Calculated properties

SiHN(CH3)2* on Mo(111) | rev-vdW-DF2 | shortest N–Mo bond length between adsorbate and surface: 2.29 angstrom | shortest Si–Mo bond length between adsorbate and surface: 2.54 angstrom | shortest H–Mo bond length between adsorbate and surface: 1.89 angstrom | C-N bond length of the adsorbed species: 1.48 angstrom | N-Si bond length of the adsorbed species: 1.87 angstrom | Si-H bond length of the adsorbed species: 1.68 angstrom